With r2SCAN+rVV10, we obtain for the (100) surface of Ru3CoAl4 [I4/mmm] (d_slab = 8.3 Å) a D(E) averaged from about 0.2 eV below to about 0.2 eV above EF of 0.764 states/eV per atom.

With HSE12, we obtain for the (110) surface of Nb4Mo3Cr [P4/mmm] (d_slab = 4.5 Å) a magnetic moment per atom of 0.48 μB per atom.

With mBEEF, we obtain for the (110) surface of K2OsBr6 [C2/m] (11.7 Å film) a magnetic moment per atom of 0.22 μB per atom.

With vdW-DF3-opt2, we obtain for In3AlO6 [P-6m2] an average electron effective mass of 0.21 m₀.